Task: estimate the TASK on r2SCAN geometries result for 4H-SiC (P63mc) with Tl on 2.78% of the Si sites (1.3×10²¹ cm⁻³) (periodic array of neutral dopants, site beside 4 C (hexagonal), at the undoped r2SCAN lattice, site symmetry 3m, no spin-orbit coupling) (remark: not checked against measurements; another form is close in energy, and other methods may prefer it; its carriers are neither clearly free nor bound; the valence band edge is ill-defined).
Answer: calculated VBM-referenced mean energy of the in-gap impurity band (IB) for minority spin 0.38 eV, calculated E<sub>min</sub> − E<sub>V</sub> for the minority-spin impurity band in the band gap 0.10 eV, calculated highest energy of the dopant-induced gap band in the minority spin channel with respect to the VBM 0.58 eV, in-gap impurity band (IB) occupancy for minority spin 20 %, Tl site-projected character of the minority-spin impurity band (IB) within the bandgap 16 % and fraction of the minority-spin in-gap impurity band localized on the nearest neighbors of Tl 36 %

Q: What does LAK on r2SCAN geometries give for cubic BN (F-43m) doped with Zn on 1.56% of the B sites (1.3×10²¹ cm⁻³) (periodic array of neutral dopants, at the undoped r2SCAN lattice, no spin-orbit coupling) (remark: not checked against measurements; its carriers are neither clearly free nor bound; the valence band edge is ill-defined)?
A: The calculated VBM-referenced mean energy of the in-gap impurity band (IB) for minority spin is 0.36 eV, the calculated E<sub>min</sub> − E<sub>V</sub> for the minority-spin impurity band in the band gap is 0.26 eV, the calculated highest energy of the dopant-induced gap band in the minority spin channel with respect to the VBM is 0.49 eV, the in-gap impurity band (IB) occupancy for minority spin is 51 %, the Zn site-projected character of the minority-spin impurity band (IB) within the bandgap is 19 % and the fraction of the minority-spin in-gap impurity band localized on the nearest neighbors of Zn is 38 %.

Task: estimate the HSE06 on r2SCAN+rVV10 geometries result for Nb-doped HfS<sub>2</sub> (P3̅m1), 11.1% Nb_Hf, 1.7×10²¹ cm⁻³ (bulk layered crystal, periodic array of neutral dopants, at the undoped r2SCAN+rVV10 lattice, no spin-orbit coupling) (remark: not checked against measurements; its carriers are neither clearly free nor bound).
Answer: calculated VBM-referenced mean energy of the in-gap impurity band (IB) for minority spin 1.82 eV, calculated E<sub>min</sub> − E<sub>V</sub> for the minority-spin impurity band in the band gap 1.72 eV, calculated highest energy of the dopant-induced gap band in the minority spin channel with respect to the VBM 1.93 eV, in-gap impurity band (IB) occupancy for minority spin 0.0 %, Nb site-projected character of the minority-spin impurity band (IB) within the bandgap 33 % and fraction of the minority-spin in-gap impurity band localized on the nearest neighbors of Nb 11 %

Q: What does HSE06 on r2SCAN geometries give for 3C-SiC (F-43m) with O on 3.12% of the Si sites (1.5×10²¹ cm⁻³) (periodic array of neutral dopants, at the undoped r2SCAN lattice, site symmetry mm2, no spin-orbit coupling) (remark: not checked against measurements)?
A: The calculated VBM-referenced mean energy of the in-gap impurity band (IB) for minority spin is 2.30 eV, the calculated E<sub>min</sub> − E<sub>V</sub> for the minority-spin impurity band in the band gap is 2.05 eV, the calculated highest energy of the dopant-induced gap band in the minority spin channel with respect to the VBM is 2.44 eV, the in-gap impurity band (IB) occupancy for minority spin is 0.0 %, the O site-projected character of the minority-spin impurity band (IB) within the bandgap is 9 % and the fraction of the minority-spin in-gap impurity band localized on the nearest neighbors of O is 44 %.

Q: What does HSE06 on r2SCAN geometries give for heavily antimony-doped ZnSe (F-43m, 1.4×10²¹ dopant atoms/cm³ on 6.25% of the selenium sites) (periodic array of neutral dopants, at the undoped r2SCAN lattice, no spin-orbit coupling) (remark: not checked against measurements; its carriers are neither clearly free nor bound; the valence band edge is ill-defined)?
A: The calculated VBM-referenced mean energy of the in-gap impurity band (IB) for minority spin is 0.43 eV, the calculated E<sub>min</sub> − E<sub>V</sub> for the minority-spin impurity band in the band gap is 0.20 eV, the calculated highest energy of the dopant-induced gap band in the minority spin channel with respect to the VBM is 0.75 eV, the in-gap impurity band (IB) occupancy for minority spin is 67 %, the Sb site-projected character of the minority-spin impurity band (IB) within the bandgap is 42 % and the fraction of the minority-spin in-gap impurity band localized on the nearest neighbors of Sb is 18 %.